## Sn2GeSi5 [Imm2]
MS1 results
electron effective mass: 0.19 mₑ

## YHCl2 [P63/mmc]
rMGGAC results
remark: doubtful: the result may have an error that comes from the set-up or the analysis
electron effective mass: 1.51 mₑ

## Rb2SrSn2S4 [C2/m]
SG4 results
electron effective mass: 0.42 mₑ

## Ba3SrW2O6F8 [P1]
LDA results
remark: doubtful
electron effective mass: 1.99 mₑ

## Mg2Al2MnS6 [C2/m]
r2SCAN results
electron effective mass: 0.59 mₑ

## BSeS [P-1]
r2SCAN+D3(BJ) results
remark: doubtful
electron effective mass: 2.27 mₑ

## Al4As3Sb [R3m], +1% uniaxial strain along [0001]
HSEsol results
electron effective mass: 0.31 mₑ

## MgBeMn2Te4 [Cm], +3% uniaxial strain along [010]
r2SCAN results
electron effective mass: 2.10 mₑ

## C10H10At2N2Pd [C2/m]
r2SCAN+rVV10 results
remark: doubtful
electron effective mass: 0.47 mₑ

## orthorhombic BeSiN2 [Pna21], -1.5% biaxial strain in the (010) plane, other dimensions held
r2SCAN results
electron effective mass: 0.47 mₑ

## C2H7N3O2 [P-1], at 3 GPa
r2SCAN+rVV10 results
electron effective mass: 2.80 mₑ

## GeSi2O6 [C222]
mBJ results
electron effective mass: 0.66 mₑ

## CsZnAs3O6 [R3]
r2SCAN results
electron effective mass: 0.91 mₑ

## C24H15BiF6O8S8 [P-1]
r2SCAN+D3(BJ) results
electron effective mass: 2.49 mₑ

## cadmium metatitanate [I4/mcm]
HSE06 results
electron effective mass: 0.34 mₑ

## Ca2TeF2 [P-3m1]
HSE06 results
electron effective mass: 0.53 mₑ

## KPH [P1]
HSE06 results
electron effective mass: 0.49 mₑ

## α-tungsten(VI) chloride, +6.75% shear strain between [1-100] and [11-20]
LDA results
remark: doubtful
electron effective mass: 1.20 mₑ

## CsKSnF6 [P312]
r2SCAN results
electron effective mass: 0.70 mₑ

## BeCuGaSe3 [Cc]
GLLB-SC results
electron effective mass: 0.16 mₑ

## Ba2Al2O5 [P4/mmm], at 20 GPa
PBEsol results
electron effective mass: 0.60 mₑ

## C10H8N6 [P21/c], +2.25% shear strain between [100] and [010]
r2SCAN+D4 results
electron effective mass: 4.54 mₑ

## hafnium trisulphide [P21/m], -1.5% uniaxial strain along [100]
r2SCAN+D3(BJ) results
electron effective mass: 0.66 mₑ

## SiH4 [C2/c], at 2 GPa
rev-vdW-DF2 results
electron effective mass: 0.58 mₑ

## beta-oxygen, -1% biaxial strain in the (0001) plane
HSE06+D3 results
electron effective mass: 2.58 mₑ

## BeK2SiTeSe3 [P1]
PBEsol results
electron effective mass: 1.07 mₑ

## tetragonal CHN, at 1 GPa
PBEsol+D3(BJ) results
remark: doubtful
electron effective mass: 1.20 mₑ

## SrMg3PbN4 [Cm]
r2SCAN results
electron effective mass: 0.16 mₑ

## Cs4Mg2Cd2Sb3As [Fmm2], at 2 GPa
r2SCAN results
electron effective mass: 0.23 mₑ

## orthorhombic-II hafnium(IV) oxide
mTASK results
electron effective mass: 0.93 mₑ

## CdMnTe2 [Cm]
LDA results
electron effective mass: 0.15 mₑ

## C10H8Br2Cl2N2Pd [P-1], at 2 GPa
vdW-DF-C09 results
remark: doubtful
electron effective mass: 5.80 mₑ